* amorphous InGaZnO4 with 6.9 OH groups per square nanometer, reaction O-H* + AlMe3 → O-AlMe2* + CH4 (first ligand exchange), 1.16 nm² cell: HSE06-D3(BJ)//r²SCAN+rVV10 (remark: not checked against measurements; one patch of a glass that a learned potential made) adsorption energy before reaction (negative if bound) -1.87 eV, reaction energy (from the separated reactants to the separated products) -3.03 eV, reaction energy (from the separated reactants to the separated products, at the best site found) -3.23 eV, reaction energy (from the separated reactants to the adsorbed products, before desorption) -3.32 eV, desorption energy of the gaseous product 0.29 eV
* atomic silicon adsorbed on molybdenum (110) with carbon preadsorbed at 12.5 atoms/nm², 1.12 nm² cell: rev-vdW-DF2 (remark: the surface itself rearranges; the layer rearranges into a lower form than its reference; the layer has a lower arrangement that the search missed; may include a further rebuilding of the surface) net Bader charge on the adsorbate -0.42 e, work function change on adsorption 0.29 eV, highest harmonic wavenumber of the adsorbate 365 cm-1
* methylated a-SiO2 (SiOCH model) with 2.8 Si-CH3 and 1.4 OH per nm², reaction [C4H11O3Si]* + Ru(tmm)(CO)3 → [C4H11O3Si]Ru(tmm)(CO)2* + CO (Ru(tmm)(CO)3 = tricarbonyl(trimethylenemethane)ruthenium) at a full inhibitor layer of butyltrihydroxysilane (bound by Si(nBu)(OH)3 → SiC4H11O3* + H*; 2.8 per nm²), 1.45 nm² cell, gas at 10 Pa: transition-state theory on r²SCAN+rVV10 (remark: not checked against measurements; one patch of a glass that a learned potential made; the slab may have a lower form; with estimated vibrations) Arrhenius activation energy of desorption of the gaseous product (250 °C) 0.11 eV, log10 of the prefactor of desorption of the gaseous product in s⁻¹ (250 °C) 14.0, log10 of the rate constant of desorption of the gaseous product in s⁻¹ (250 °C) 13.0
* polar orthorhombic Hf0.5Zr0.5O2 with Ce substituting for 6.25% of the cations, (001) film at +1% biaxial strain, one quasi-random Hf15Zr15Ce2O64 cell, uniform polarization reversal with the polar and spacer layers swapping roles: r²SCAN+rVV10 mean travel of the anions relative to the cations 0.539 Å, effective charge of an anion over its travel -1.91 e
* amorphous Ta2O5 with 4.7 OH groups per square nanometer, reaction O-H* + O-Hf(NMe2)3* → (O)2Hf(NMe2)2* + HNMe2 (later ligand exchange; following O-H* + Hf(NMe2)4 → O-Hf(NMe2)3* + HNMe2; the grafted Hf is bonded to one O and one OH of the surface), 1.27 nm² cell: HSE06-D3(BJ)//r²SCAN+rVV10 (remark: r2SCAN+rVV10 missed its lab check on barriers; one patch of a glass that a learned potential made) activation barrier (from the start of the path) 0.74 eV, reverse barrier (from the adsorbed products) 1.27 eV, overall barrier (largest rise from any state to a later one, desorption included) 1.83 eV
* NO-covered Co/Si-terminated CoSi2(110), 1.21 nm² cell: r²SCAN+rVV10//rev-vdW-DF2 (remark: not checked against measurements; the surface itself rearranges; at best metastable in rev-vdW-DF2; a forced packing, past saturation) mean adsorption energy per adsorbate (negative if bound) (13.2 per nm²) -1.39 eV
* clean Si(001)-2×1, band of the Si-Si stretch of SiH2 bonded to two Si (mixed with the motion of the slab's own bonds; Si-Si stretch of SiH2 bonded to Si; one mode per cell) at the reacting site after the step Si2H6(g) → Si2H5* + H* (at the two atoms of one dimer (bare Si and bare Si)), 2.4 nm² cell: r²SCAN+rVV10 (remark: the product may have lower forms) mean length of the stretching bonds 2.343 Å, Cartesian force constant between the bond's two atoms (along the bond) 8.6 eV/Å², share of the named motion in the band 55 %
* NH3 adsorbate on a Mo/Si-terminated (110) slab of tetragonal MoSi2: r²SCAN+rVV10//rev-vdW-DF2 (remark: the same calculation in rev-vdW-DF2 missed its lab check) adsorption energy (negative if bound) -1.26 eV
* the aqueous cleavage of the Si-Si bond of SiH(OSiH3)(SiH3)-SiH3 (a cluster model of silicon's native oxide) by water, 3 further explicit waters, in pure water, an alternative to the lowest path found, associative path: DLPNO-CCSD(T)/CBS//B3LYP-D4 plus ωB97M-V/SMD solvation (remark: this method missed its lab check) Gibbs energy barrier at 25 °C (largest rise from the reactants or any minimum reached first) 123.1 kJ/mol
* amorphous 3:1:1 indium-gallium-zinc oxide, O atom (bonded to 3 In and 1 Zn; 3.03 Å from the defect) at an O vacancy holding one H (charge -1; as H on metal; the missing O was bonded to 3 In; nearest metals In at 1.8 Å, In at 2.0 Å, In at 2.5 Å, Zn at 2.6 Å and In at 3.6 Å): LAK on r²SCAN geometries (remark: such values missed their lab check; a learned potential made the glass; metals trap two of the electrons, and in HSE06 such forms are almost never as stable as charge +1) quadrupole coupling C_Q of ¹⁷O 1.98 MHz
* bare TiN(100), reaction MoCl5 → MoCl4* + Cl* at a full inhibitor layer of hexanethiol (bound by HexSH → C6H13S* + ½ H2; 5.6 per nm²), 1.78 nm² cell: optB88-vdW//r²SCAN+rVV10 (remark: not checked against measurements; from a constrained structure, not a true saddle; the inhibitors move aside, over an unknown barrier; the top may be a constrained point on the way into the layer) transition-state energy (relative to the separated reactants) 2.28 eV, shift of the transition-state energy by the inhibitor (inhibited less uninhibited surface, each at its best site) 7.35 eV
* Cu(CH3N(CH3)CH2CH(CH2)O)(dmap) adsorbed on Al-terminated θ-CuAl2(001), dmap: 1-dimethylamino-2-propoxide: optB88-vdW//rev-vdW-DF2 (remark: the same calculation in rev-vdW-DF2 missed its lab check; a bond is so stretched that an adsorbate may be little more than its pieces) formation energy (against Cu(s), CH4(g), H2O(g), NH3(g) and H2(g)) 5.94 eV
* Mn–Ir pair (neutral atoms, isolated), lowest electronic state found, relative to the separate atoms: scalar-relativistic r²SCAN (remark: not checked against measurements; lacks spin-orbit coupling, which matters here) interaction energy (1 Å apart) 136.5 eV, interaction energy (1.1 Å apart) 81.01 eV, interaction energy (1.2 Å apart) 47.26 eV, interaction energy (1.3 Å apart) 26.91 eV, interaction energy (1.4 Å apart) 14.82 eV, interaction energy (1.5 Å apart) 7.734 eV
* gaseous Zr(OMe)3, name: trimethoxozirconium: ωB97X-D3(BJ) zero-point energy 3.387 eV
* amorphous 3:1:2 indium-gallium-zinc oxide, In atom (bonded to 5 O; to 6 O without the defect; 2.39 Å from the defect) at an O vacancy holding one H (charge +1; as H on metal; the missing O was bonded to 4 In; nearest metals In at 2.0 Å, In at 2.3 Å, In at 2.4 Å, In at 2.4 Å and In at 3.4 Å): HSE06 on r²SCAN geometries (remark: such values missed their lab check, which had only other elements; a learned potential made the glass; the structure isn't a minimum in HSE06; includes a lasting rearrangement of the glass) quadrupole coupling C_Q of ¹¹⁵In -132 MHz
* Hf(NEtMe)4 adsorbed on bare NiSi(010), in the setting Pnma, whose b is the shortest axis, coverage 0.44 per nm², intact: r²SCAN+rVV10 (remark: the thin slab distorts; the surface is metastable, as it has a lower form) net Bader charge on the adsorbate -0.29 e, work function change on adsorption -1.38 eV
* gallium arsenide, silicon-on-gallium substitution, in its lowest form at each charge: DFT-HSE06 relaxation volume (charge +1, Fermi level at the valence band top) -2.5 Å³, relaxation volume (charge +1, Fermi level at the conduction band bottom) 16.2 Å³, slope of the formation energy with tensile biaxial strain in the (001) plane (charge +1, Fermi level at the valence band top) 13 meV/%, slope of the formation energy with tensile strain under uniaxial stress along [110] (charge +1, Fermi level at the valence band top) 6 meV/%
* dangling bond on a silicon atom with two Si and one O nearest neighbors, in the vicinity of the interface of the Si(001)/SiO2/HfO2 stack, 0.6 Å into the Si from interface 1, the upper (001) face of Si against SiO2, total charge 0, reaction: Si• + H2O → Si-OH + H: LC-ωPBE + transition-state theory with a kT/h prefactor (remark: one path at one site in one model; the molecule starts bonded to another atom; the released atom ends up bonded, not free; an end point may not be fully relaxed; not checked against measurements) log10 of the zero-point-corrected forward rate per second (at 125 °C) -14.1, log10 of the zero-point-corrected forward rate per second (at 400 °C) -2.8
* gas-phase reaction TeH(iBu) → Te + isobutane: r²SCAN-D4//PBE0-D3(BJ) (remark: not checked against measurements; spin-orbit coupling is treated only roughly) reaction enthalpy at 298 K 69.8 kJ/mol
* Si_Ni at the Σ3 (112)[1-10] STGB in CsCl-type NiAl, substituting on the most open Ni site, one solute atom per 0.80 nm²: DFT-r2SCAN (remark: not checked against measurements) segregation energy from a substitutional site in bulk NiAl (negative if bound) -0.12 eV
* SiHCl3 on the bare cobalt (0001) surface, coverage 1.19 per nm², intact: vdW-DF2 (remark: the same calculation in r2SCAN+rVV10 missed its lab check; at best metastable, as a reacted form is lower in r2SCAN+rVV10) adsorption energy (negative if bound) -0.36 eV
* sapphire (aluminum oxide), hydrogen–carbon complex (H(i)–C(O)), charge +1, C1 symmetry, local vibrational mode: the 2nd highest of 3, a bend or wag of H across its bond to C: DFT-r2SCAN isotope shift of the harmonic wavenumber (D in place of the defect's H) -318.2 cm-1, harmonic H/D wavenumber ratio (D in place of the defect's H) 1.346
* aqueous oxidation of the Si-Si bond of Si(OSiH3)3-SiH3 (a cluster model of silicon under its native oxide) by HO2⁻, 3 further explicit waters, etchant at 1 mol/L, multistep oxidation: ωB97M-V/SMD//B3LYP-D4 (remark: this method missed its lab check; no saddle was found, so a constrained structure stands in for it) Gibbs energy of the first transition state relative to the separated reactants (Si-O forms, 25 °C) 36.4 kJ/mol
* 3C-silicon carbide (F-43m), zirconium-on-carbon substitution, charge +2, Zr relaxed off the site, like an interstitial beside a vacancy, no free-carrier scattering, 1e20 defects/cm³: r²SCAN + T-matrix and Boltzmann transport (remark: this method missed its lab check on dopants that give free carriers; the defect's scattering is probably a little low; may not be converged in the phonon mesh) lattice thermal conductivity at 300 K (with only the defect's force-constant change) 199 W/(m K)
* perovskite-phase SrTiO3 with Zr occupying 1 of the Ti sites in 4 formula units, (001) film clamped to the lattice of SrVO3, space group P4, pseudocubic axes a ≤ b: PBEsol on r²SCAN+rVV10 geometries (remark: this method missed its lab check; for one orientation of the dopants) optical permittivity along a 5.74, optical permittivity along b 5.74, optical permittivity along c 5.30
* L12 TaRh3 (Pm-3m), r2SCAN structure: r²SCAN + SOC + Boltzmann transport with a constant mean free path (remark: the same calculation in r2SCAN missed its lab check) ordinary weak-field Hall coefficient at 295 K (negative if electron-like) 1.01 ×10⁻¹⁰ m³/C
* the reaction H2O* + O* → 2 OH* on Si-terminated PtSi(011) (axes b < a < c): RPBE//rev-vdW-DF2 (remark: not checked against measurements; the surface itself rearranges) reaction energy (each species adsorbed separately) -2.12 eV
* polar orthorhombic (Pca21) ZrO2 with Sn on 6.25% of the cation sites and uncompensated vacancies on 3.12% of the O sites, stress-free, one quasi-random Zr30Sn2O62 cell: DFT-HSE06 (remark: not checked against measurements) mean static permittivity (at fixed strain) 25.8, mean optical permittivity 4.84, static permittivity along the long axis a (at fixed strain) 22.2, static permittivity along b (at fixed strain) 27.2, static permittivity along the polar axis c (at fixed strain) 28.1
* amorphous TiO2 surface bearing 4.1 OH groups per nm², reaction Ru(tmm)(CO)3 → Ru(tmm)(CO)2* + CO (Ru(tmm)(CO)3 = tricarbonyl(trimethylenemethane)ruthenium) at a full inhibitor layer of pyridine (bound by pyridine + H* → C5H6N*; 1.4 per nm²), 1.46 nm² cell: ωB97M-V//r²SCAN+rVV10 (remark: not checked against measurements; one patch of a glass that a learned potential made; the reference layer relaxed to a lower form; the separated products may be too high) reaction energy (from the separated reactants to the separated products) 0.32 eV
* interstitial H in amorphous In-Ga oxide (In:Ga = 1:2), 180-atom sample no. 4, Fermi level at the conduction band minimum, against ½H2: DFT-HSE06 (remark: a learned potential made the glass; not checked against measurements; includes a lasting rearrangement of the glass) formation energy at the most stable site (charge -1, as a hydroxyl beside two trapped electrons) -0.01 eV
* pristine Al(111) slab, band of the Al-Cl stretch of Cl bonded to Al and Mo (mixed with the motion of the slab's own bonds; 3 modes per cell) at the reacting site after the step MoOCl4 → MoOCl3* + Cl*, 1.1 nm² cell: rev-vdW-DF2 (remark: the product may have lower forms) mean length of the stretching bonds 2.338 Å
* bare Ru(0001) versus methylated amorphous SiO2 (a model of SiOCH), with 2.8 Si-CH3 and 1.4 OH per nm², initial uptake of tricarbonyl(trimethylenemethane)ruthenium after the inhibitor aniline (100 Pa; a full layer wherever it stays), precursor at 10 Pa: transition-state theory on rev-vdW-DF2//r²SCAN+rVV10 (no better than guessing on published processes) (remark: this method missed its lab check on sticking probabilities; first steps on ideal surfaces, not a film's selectivity; one patch of a glass that a learned potential made; the limits are for a further step that takes 1 s or no time; the slab may have a lower form; this approach missed its lab check on selectivity; uptake on Ru(0001) may be too high; uptake on SiOCH is rough) lower limit of log10 of the uptake rate on Ru(0001) over that on SiOCH (250 °C) 9.9, lower limit of log10 of the uptake rate on Ru(0001) over that on SiOCH (350 °C) 9.0, upper limit of log10 of the uptake rate on Ru(0001) over that on SiOCH (250 °C) 12.3, upper limit of log10 of the uptake rate on Ru(0001) over that on SiOCH (350 °C) 13.1